Computed values

| Formula | Space group | Case | Method | Result |
|---|---|---|---|---|
| Pb4S3Se | Cmmm | Al substituting for Pb (next to 5 S and 1 Se), under +1.5% of biaxial strain in the (001) plane ({110} on the underlying cubic axes), 25% Al | r²SCAN+rVV10 | calculated highest occupied to lowest unoccupied eigenvalue gap 0.000 eV |
| Sn$_{2}$PtS$_{4}$Se$_{2}$ | P-3m1 | V$_{S}^{0}$ center (next to 3 Pt), 36-atom cell | rev-vdW-DF2 | calculated highest occupied to lowest unoccupied eigenvalue gap 0.124 eV |
| Nb$_{3}$VC$_{2}$ | P3m1 | N$_{C}$ center (next to 6 Nb), 25% N | PW91 | calculated highest occupied to lowest unoccupied eigenvalue gap 0.000 eV |
| InGaPAs | Pmm2 | Sn$_{In}$ center, under -1% of biaxial strain in the (001) plane ({001} on the underlying tetragonal axes), 1 in 8 | PBE | calculated highest occupied to lowest unoccupied eigenvalue gap 0.000 eV |
| GeSi$_{5}$N$_{8}$ | Pm | O$_{N}$ center (site 1 of 8), 12.5% O | PBE0@PBE | calculated highest occupied to lowest unoccupied eigenvalue gap 2.064 eV; net spin magnetization integrated over the cell 1 Bohr magnetons; largest local magnetic moment (spin contribution) 0.212 Bohr magnetons |
| MgGa$_{2}$GeN$_{4}$ | I-4 | V$_{Ge}^{0}$ center, 40-atom cell | HSE06@PBE | calculated highest occupied to lowest unoccupied eigenvalue gap 1.445 eV; net spin magnetization integrated over the cell 4 Bohr magnetons; largest local magnetic moment (spin contribution) 0.284 Bohr magnetons |
| In$_{4}$Al$_{2}$As$_{3}$Sb$_{3}$ | P3m1 | - | MS2 | calculated highest occupied to lowest unoccupied eigenvalue gap 0.000 eV |
| HfTi$_{2}$ZrS$_{8}$ | P2/m | - | PBE+D3(BJ) | calculated highest occupied to lowest unoccupied eigenvalue gap 0.086 eV |
| TaNbAsP | Pc | O$_{As}$ center, 25% O | r2SCAN | calculated highest occupied to lowest unoccupied eigenvalue gap 0.000 eV |
| MoSeTe | P63mc | neutral Se vacancy, 24-atom cell | rev-vdW-DF2 | calculated highest occupied to lowest unoccupied eigenvalue gap 0.092 eV |
| In$_{4}$TeSe$_{2}$S | P3m1 | V$_{Se}^{0}$ center (site 2 of 2), 32-atom cell | vdW-DF2 | calculated highest occupied to lowest unoccupied eigenvalue gap 0.149 eV |
| SnSi$_{3}$ | P-4m2 | Sn$_{Si}^{0}$ center (next to 4 Si), 32-atom cell | PBEsol | calculated highest occupied to lowest unoccupied eigenvalue gap 0.156 eV |